Calculations on the initial uptake of bis(cyclopentadienyl)ruthenium after the inhibitor (dimethylamino)trimethylsilane (100 Pa; a full layer wherever it stays) on bare TiN(100) versus amorphous SiO2 with 4.1 OH per nm² (precursor at 10 Pa) with transition-state theory on rev-vdW-DF2//r2SCAN+rVV10 (no better than guessing on published processes) (remark: this method missed its lab check on sticking probabilities; first steps on ideal surfaces, not a film's selectivity; one patch of a glass that a learned potential made; the limits are for a further step that takes 1 s or no time; the slab has a lower form; this approach missed its lab check on selectivity; uptake on SiO2 may be too high; uptake on TiN(100) may be too high) yield a lower limit of lg(r_TiN(100)/r_SiO₂) at 150 °C of 34.0, a lower limit of lg(r_TiN(100)/r_SiO₂) at 250 °C of 27.7, an upper limit of the common logarithm of the ratio of the uptake rate on the (100) surface of TiN to that on SiO₂ at 150 °C of 39.1 and an upper limit of the common logarithm of the ratio of the uptake rate on the (100) surface of TiN to that on SiO₂ at 250 °C of 31.8.
Calculations on the isolated neutral Ga–Pb diatomic system (lowest-lying state found, measured from the free-atom dissociation limit) with scalar-relativistic ωB97M-V (remark: not checked against measurements) yield an interatomic potential at 0.35 Å of 8812.9 eV, an interatomic potential at 0.4 Å of 6073.1 eV, an interatomic potential at 0.45 Å of 4299.2 eV, an interatomic potential at 0.5 Å of 3075.8 eV, an interatomic potential at 0.6 Å of 1624.9 eV and an interatomic potential at 0.7 Å of 922.7 eV.
With PBEsol ΔSCF on r2SCAN+rVV10 geometries, we obtain for an O atom (in C5H8O2; bonded to H and C) of reacted acetylacetone (enol) (turned into C6H11O2 (with CH3 from the slab, on Si)) on amorphous SiO₂ with 4.1 Si-CH₃ groups/nm² (θ = 0.69 nm⁻²) (remark: its lab check passed, but had no case like this; one small patch, and a learned potential made the glass; other products may be lower) an O 1s binding energy (referenced to the vacuum level of the adsorbate-free surface, calibrated to one measured line) of 537.56 eV and an O 1s chemical shift referenced to the substrate's own O 1s line of 0.25 eV.
With RPBE//rev-vdW-DF2, we obtain for TaF₅* + SiI₃* -> TaF₄* + SiFI₃* on Si-terminated TaSi₂ (10-12) (remark: this method puts whole depositions too far uphill) an energy of reaction with all species adsorbed separately of 0.31 eV.
With GGA-PBEsol, we obtain for the band of the Ge-H stretch of GeH bonded to Ge and Si (one mode per cell) at the reacting site after the step GeH3* → GeH* + H2(g) (at the two atoms of one dimer (Ge-GeH3 and Ge-H)) on Si (001) (2×1 phase, H-capped elsewhere) (2.4 nm² surface cell) (remark: not checked against measurements; the product may have lower forms) an IR intensity per cell from the dynamic dipole normal to the surface of 11 km/mol.
With ωB97M-V//r2SCAN+rVV10, we obtain for the reaction Hf* + F* + Zn(C2H5)2(g) → Hf(C2H5)* + ZnF(C2H5)(g) at a top Hf atom (originally bonded to 6 F) on HfF₄ (100) (1.52 nm² supercell) (remark: not checked against measurements) a reaction energy of the ligand's uptake of 0.88 eV.
Calculations on interstitial hydrogen in amorphous indium gallium zinc oxide (In:Ga:Zn = 1:3:6) (154-atom model no. 6) with DD-PBE0 (remark: a learned potential made the glass; not checked against measurements) yield a (+1/-1) transition level below the conduction band minimum (most stable site for each charge state, hydride only for charge -1) of -0.17 eV and an E_C − ε(+1/-1) with each charge state at its lowest-energy site of 0.15 eV.
Calculations on TaH₂* → TaH* + H* on the N-terminated ε-TaN(10-11) surface with harmonic transition-state theory on rev-vdW-DF2 (remark: this method missed its lab check on barriers; no saddle, as the path falls straight to the products) yield a log10 of the forward rate constant in s⁻¹ at 200 °C of 8.4, a log10 of the forward rate constant in s⁻¹ at 300 °C of 9.1, a log10 of the forward rate constant in s⁻¹ at 400 °C of 9.6 and a log10(k_rev/s⁻¹) at 300 °C, per site at unit coverages of 9.2.
Calculations on the reaction HfI4 → HfI3* + I* at a full inhibitor layer of acetic acid (bound by AcOH → C2H3O2* + ½ H2; 6.7 per nm²), less one molecule per cell, on Cu (111), bare (1.48 nm² surface unit cell, gas-phase pressure of 10 Pa) with transition-state theory on r2SCAN+rVV10 (remark: not checked against measurements; from a constrained structure, not a true saddle; the inhibitors move aside, over an unknown barrier; the top may be a constrained point on the way into the layer; with estimated vibrations) yield a log10 of the site-normalised net rate (s⁻¹) at 150 °C, parallel reactions not considered of 0.6, a log10 of the site-normalised net rate (s⁻¹) at 250 °C, parallel reactions not considered of 0.5 and a log10 of the site-normalised net rate (s⁻¹) at 350 °C, parallel reactions not considered of 0.4.
With HSE06 on r2SCAN geometries, we obtain for Zn-site-doped ZnO (P63mc, [Mo]/([Mo]+[Zn]) = 2.78%, N_Mo = 1.2×10²¹ cm⁻³) (periodic dopant array, charge state q = 0, cell fixed to the undoped r2SCAN lattice, local symmetry 3m, no SOC) (remark: not checked against measurements) an E_F − E_C (rigid-band approximation, undoped host at the same electron concentration) of 1.663 eV and a DOS at the Fermi level in the rigid-band approximation (undoped host, same electron density) of 2.9e+21 per eV per cm³.
With r2SCAN+rVV10, we obtain for t-HfO₂:Dy (P42/nmc) with 12.5% Dy on the cation sublattice and 3.12% charge-compensating V_O on the O sublattice (zero stress, one Hf₂₈Dy₄O₆₂ special quasirandom structure (SQS)) (remark: not checked against measurements; the tetragonal cell is distorted, and is tetragonal only on average) a short lattice constant of the pseudocubic cell of 5.106 Å, a b_pc (a_pc ≤ b_pc ≤ c_pc) of 5.109 Å and a pseudocubic long-axis length of 5.129 Å.
With B3LYP-D4/C-PCM, we obtain for the first transition state of Si-Ge bond breaking in the wet etching of SiGe by aqueous HF₂⁻ (cluster model SiH₂(OH)-Ge(GeH₃)₃) (3 further explicit waters, etchant at 1 mol/L, associative path; at this point: Si-F forms and 2 H transfers) an internuclear distance of the scissile Si–Ge bond to the leaving group of 2.392 Å, a magnitude of the imaginary frequency ν‡ of 243 cm⁻¹, a Si-F distance (forming bond) of 2.389 Å and an angle of the bond being formed to the leaving-group bond of 81 degrees.
With r2SCAN-D4//ωB97X-D3(BJ), we obtain for dissociative electron ionisation of an isolated HfClBr molecule into HfBr⁺, atomic chlorine and 2 outgoing electrons (remark: not checked against measurements) a thermodynamic threshold energy at 0 K of 12.19 eV.
With rev-vdW-DF2//r2SCAN+rVV10, we obtain for the reaction GeCl2(g) + H* → GeHCl2* (insertion in a surface bond) at a surface Ge atom on H-covered Ge(110) (1.36 nm² cell) (remark: not checked against measurements) an adsorption energy prior to reaction, negative for binding of -0.57 eV and a reaction energy from separated reactants to product of -0.80 eV.
With PBEsol ΔSCF on r2SCAN+rVV10 geometries, we obtain for a surface Mo atom (bonded to O, H and 10 Mo; 1.2 Å below the adsorbate-free surface's top heavy atom) beside reacted Ta(NMe2)5 (split into C8H24N4Ta (on Mo and O) and C2H6N (on Mo)) on O(2×1)/Mo(110) with threefold-hollow adsorption at θ_O = 0.5 (θ = 0.89 nm⁻²) (remark: its lab check passed, but had no case like this; other products may be lower) a BE(Mo 3d5/2) relative to the Fermi edge with single-line experimental calibration of 227.87 eV and a Mo 3d5/2 chemical shift referenced to the substrate's own Mo 3d5/2 line of -0.02 eV.
Calculations on the gas-phase dissociative ionization e⁻ + ScCl2(SMe) → ScCl(SMe) + Cl⁺ + 2 e⁻ with CCSD(T)//ωB97X-D3(BJ) (remark: not checked against measurements) yield a thermodynamic threshold energy at 0 K of 18.48 eV.
Calculations on the reaction CH3CH(CH3)NH* → CH3CH(CH3)N* + H* on Al-terminated θ-CuAl2(001) with RPBE//rev-vdW-DF2 (remark: not checked against measurements) yield an energy of reaction with all species adsorbed separately of -0.12 eV.
With r²SCAN, we obtain for Rh interstitial in a-Ni₅₀Ta₅₀ (starting positions at the largest voids, after relaxation, mean over sites) (remark: a learned potential made the glass) a q_Bader(Rh) at the lowest-barrier saddle point of -1.07 e, a volume assigned to rhodium by Bader partitioning at the transition state of the lowest-activation-energy hop of 17.2 Å3, a magnetic moment of Rh at the easiest hop's saddle of 0.0 Bohr magnetons and a nearest-neighbor distance of Rh at the saddle point of the lowest-barrier hop of 2.39 Å.
Calculations on interstitial O in amorphous In-Ga oxide (In:Ga = 3:1) (charge -2, as an oxide ion, with O bonded to In at 2.06 Å, In at 2.13 Å, In at 2.14 Å) with r²SCAN (remark: a learned potential made the glass) yield a highest defect-mode frequency in the harmonic, fixed-host approximation of 582 cm⁻¹ and a net Bader charge of that oxygen atom of -1.29 e.
Calculations on Hf in place of Ga at the 180° domain wall on (21-30) in wurtzite GaN (an IDB* with a kink every 2½ cells, whose step moves those kinks, charge +1, one defect per 87 Å² of wall) with HSE06 on r2SCAN+rVV10 geometries (remark: not checked against measurements) yield a pristine-wall migration barrier for the same area of wall of 1.137 eV.
Calculations on Al₀.₆₇Sc₀.₃₃N, layered hexagonal, buckling suppressed by constraint, B dopant on 12.5% of cation sites (zero stress, one Al₂₆Sc₁₆B₆N₄₈ special quasirandom structure (SQS)) with r²SCAN (remark: not checked against measurements) yield a lattice parameter a of 3.364 Å and a c-axis lattice parameter of 4.485 Å.
With r2SCAN-D4/SMD//B3LYP-D4, we obtain for the aqueous cleavage of the Si-N bond of Si(NH2)2-NH in the ring Si(NH2)2NH(SiH2NH) (a cluster model of silicon nitride) by acid hydrolysis with H3O⁺ (3 further explicit waters, etchant at 1 mol/L, a second alternative to the lowest path found, associative path) (remark: this method missed its lab check; a structure keeps a stray imaginary mode; ωB97M-V's Si-N barriers are far below those from measured etch rates) a free energy of activation ΔG_act (25 °C, max. rise from reactants or any prior minimum) of 17.8 kJ mol⁻¹.
With B3LYP-D4/C-PCM with 12 explicit outer waters, we obtain for aqueous [Ru(H2PO4)(H2O)5]²⁺ (octahedral, doublet, ligand bound by 1 phosphoryl O, protonated at phosphoryl O ×2; ligand, in any protonation state: phosphate) an avg. d(Ru–O_phosphoryl) of 2.050 Å, a mean ruthenium–oxygen distance for inner-sphere water ligands of 2.058 Å, a number of H-bonds donated by the solute to the outer waters of 11 and a number of H-bonds accepted from outer-shell waters of 4.
With GGA-PBEsol, we obtain for Al₀.₇₅Sc₀.₂₅N (wurtzite), O content 6.25% of anion sites, compensating cation vacancies 2.08% of cation sites ((0001) layer biaxially strained by +2%, one Al₃₅Sc₁₂N₄₅O₃ quasirandom cell, no configurational averaging) (remark: not checked against measurements) a lattice parameter a of 3.292 Å and a c-axis lattice parameter of 4.881 Å.